Simulation summary

r2SCAN predicts that an O atom (bonded to 1 Ga and 2 Zn; 2.57 Å from the defect) at an O vacancy (charge +2; the missing O was bonded to 2 Ga and 2 Zn; nearest metals Zn at 2.1 Å, Ga at 2.5 Å, Ga at 2.6 Å, Ga at 2.6 Å and Zn at 2.7 Å) in a-GaZnO (Ga:Zn = 1:2) (remark: such values missed their lab check; a learned potential made the glass) has a ¹⁷O quadrupole coupling constant (C_Q) of 5.13 MHz and a quadrupolar asymmetry of 0.73.

r2SCAN predicts that an O atom (bonded to 2 In and 2 Zn; 3.68 Å from the defect) at interstitial H (charge +1; as a hydroxyl; nearest metals Zn at 2.3 Å, Zn at 2.4 Å, In at 2.5 Å, Zn at 2.5 Å and Zn at 2.6 Å) in a-InZnO (In:Zn = 1:2) (remark: such values missed their lab check; a learned potential made the glass) has a ¹⁷O quadrupole coupling constant (C_Q) of 2.92 MHz and a quadrupolar asymmetry of 0.65.

r2SCAN with semicore states gives an O atom (bonded to 3 Ga at 1.81 to 2.16 Å) in a-GaZnO (Ga:Zn = 2:1) (quenched, defect-free, sample ID 8) (remark: such values missed their lab check; a learned potential made the glass) a ¹⁷O quadrupole coupling constant (C_Q) of 4.81 MHz.

r2SCAN predicts that an O atom (bonded to 4 In; 2.84 Å from the defect) at an O vacancy holding two H (charge +2; as one H on metal and a hydroxyl; the missing O was bonded to 3 In; nearest metals In at 2.2 Å, In at 2.3 Å, In at 2.4 Å, In at 3.2 Å and In at 3.2 Å) in amorphous In2O3 (remark: such values missed their lab check; a learned potential made the glass) has a ¹⁷O quadrupole coupling constant (C_Q) of -2.31 MHz and a quadrupolar asymmetry of 0.42.

r2SCAN with semicore states predicts that an O atom (bonded to 2 In, 1 Ga and 1 Zn at 1.92 to 2.19 Å) in amorphous 2:1:3 indium-gallium-zinc oxide (quenched, defect-free, sample ID 3) (remark: such values missed their lab check; a learned potential made the glass) has a ¹⁷O quadrupole coupling constant (C_Q) of 1.09 MHz.

LAK on r2SCAN geometries predicts that an O atom (bonded to 1 Ga and 3 Zn; to 4 Zn without the defect; 3.61 Å from the defect) at interstitial H (charge -1; as a hydroxyl; nearest metals Zn at 2.7 Å, Ga at 2.7 Å, Ga at 2.9 Å, In at 2.9 Å and Ga at 3.2 Å) in amorphous 1:3:2 indium-gallium-zinc oxide (remark: such values missed their lab check; a learned potential made the glass; metals trap two of the electrons, and in HSE06 such forms are almost never as stable as charge +1) has a ¹⁷O quadrupole coupling constant (C_Q) of 4.56 MHz.

HSE06 on r2SCAN geometries gives an O atom (bonded to 2 In and 1 Ga; 2.56 Å from the defect) at an O vacancy holding one H (charge +1; as H on metal; the missing O was bonded to 2 In, 1 Ga and 1 Zn; nearest metals Ga at 2.1 Å, In at 2.2 Å, Zn at 2.3 Å, In at 2.9 Å and Ga at 3.5 Å) in amorphous 2:3:1 indium-gallium-zinc oxide (remark: such values missed their lab check; a learned potential made the glass) a ¹⁷O quadrupole coupling constant (C_Q) of -3.24 MHz.

HSE06 on r2SCAN geometries predicts that an O atom (bonded to 3 Ga; 2.50 Å from the defect) at interstitial H (charge -1; as H on metal; nearest metals Ga at 1.6 Å, Ga at 2.3 Å, Ga at 2.4 Å, Ga at 2.8 Å and Ga at 3.0 Å) in a-InGaO (In:Ga = 1:5) (remark: such values missed their lab check; a learned potential made the glass; usually not the lowest form at this charge) has a ¹⁷O quadrupole coupling constant (C_Q) of 5.76 MHz.

LAK on r2SCAN geometries gives an O atom (bonded to 1 In and 2 Ga; 3.16 Å from the defect) at an O vacancy (charge +2; the missing O was bonded to 1 Ga and 2 Zn; nearest metals Ga at 2.2 Å, Zn at 2.4 Å, Zn at 2.6 Å, Ga at 3.2 Å and Ga at 3.5 Å) in amorphous 1:4:1 indium-gallium-zinc oxide (remark: such values missed their lab check; a learned potential made the glass; includes a lasting rearrangement of the glass) a ¹⁷O quadrupole coupling constant (C_Q) of 4.02 MHz.

HSE06 on r2SCAN geometries predicts that an O atom (bonded to 2 In and 1 Ga; 2.92 Å from the defect) at an O vacancy holding one H (charge -1; as H on metal; the missing O was bonded to 3 Ga; nearest metals Ga at 1.6 Å, In at 2.2 Å, Ga at 2.3 Å, Ga at 2.9 Å and Ga at 3.4 Å) in a-InGaO (In:Ga = 1:2) (remark: such values missed their lab check; a learned potential made the glass; metals trap two of the electrons, and in HSE06 such forms are almost never as stable as charge +1) has a ¹⁷O quadrupole coupling constant (C_Q) of -4.02 MHz.

HSE06 on r2SCAN geometries gives an O atom (bonded to 4 Zn; 2.98 Å from the defect) at an O vacancy holding one H (charge +1; as H on metal; the missing O was bonded to 1 Ga and 3 Zn; nearest metals Ga at 1.9 Å, Zn at 2.1 Å, Zn at 2.7 Å, Ga at 2.8 Å and Zn at 3.1 Å) in a-GaZnO (Ga:Zn = 1:1) (remark: such values missed their lab check; a learned potential made the glass) a ¹⁷O quadrupole coupling constant (C_Q) of 2.57 MHz.

r2SCAN gives an O atom (of a hydroxyl; neighbours Zn at 1.95 Å (which has 3 O), Zn at 2.00 Å (4 O), Zn at 2.22 Å (5 O); H at 0.976 Å; 0.98 Å from the defect) at interstitial H (charge -1; as a hydroxyl; nearest metals Zn at 2.4 Å, Ga at 2.4 Å, Zn at 2.5 Å, Zn at 2.6 Å and Ga at 2.6 Å) in amorphous 1:3:6 indium-gallium-zinc oxide (remark: such values missed their lab check; a learned potential made the glass; metals trap two of the electrons, and in HSE06 such forms are almost never as stable as charge +1; includes a lasting rearrangement of the glass) a ¹⁷O quadrupole coupling constant (C_Q) of -5.73 MHz and a quadrupolar asymmetry of 0.24.

r2SCAN gives an O atom (bonded to 2 In and 2 Ga; 3.09 Å from the defect) at an O vacancy (charge +2; the missing O was bonded to 1 In, 1 Ga and 1 Zn; nearest metals Ga at 2.1 Å, Zn at 2.1 Å, In at 2.2 Å, Ga at 3.1 Å and Ga at 3.3 Å) in amorphous In-Ga-Zn oxide (In:Ga:Zn = 3:2:1) (remark: such values missed their lab check; a learned potential made the glass) a ¹⁷O quadrupole coupling constant (C_Q) of 2.39 MHz and a quadrupolar asymmetry of 0.59.

HSE06 on r2SCAN geometries predicts that an O atom (bonded to 1 In and 3 Zn; 2.85 Å from the defect) at interstitial H (charge -1; as H on metal; nearest metals Zn at 1.6 Å, Zn at 1.7 Å, Zn at 2.9 Å, Zn at 3.2 Å and Zn at 3.2 Å) in a-InZnO (In:Zn = 1:5) (remark: such values missed their lab check; a learned potential made the glass; usually not the lowest form at this charge; includes a lasting rearrangement of the glass) has a ¹⁷O quadrupole coupling constant (C_Q) of -2.23 MHz.

LAK on r2SCAN geometries gives an O atom (bonded to 1 In and 2 Ga; 2.86 Å from the defect) at interstitial H (charge +1; as a hydroxyl; nearest metals Ga at 2.5 Å, In at 2.6 Å, In at 2.9 Å, Ga at 3.1 Å and Ga at 3.2 Å) in a-InGaO (In:Ga = 1:1) (remark: such values missed their lab check; a learned potential made the glass) a ¹⁷O quadrupole coupling constant (C_Q) of 3.31 MHz.

LAK on r2SCAN geometries predicts that an O atom (bonded to 1 In and 2 Ga; to 3 Ga without the defect; 1.67 Å from the defect) at interstitial H (charge -1; as a hydroxyl; nearest metals In at 2.6 Å, In at 2.6 Å, Ga at 2.7 Å, Ga at 2.8 Å and Ga at 3.0 Å) in amorphous 1:2:1 indium-gallium-zinc oxide (remark: such values missed their lab check; a learned potential made the glass; metals trap two of the electrons, and in HSE06 such forms are almost never as stable as charge +1; includes a lasting rearrangement of the glass) has a ¹⁷O quadrupole coupling constant (C_Q) of -2.57 MHz.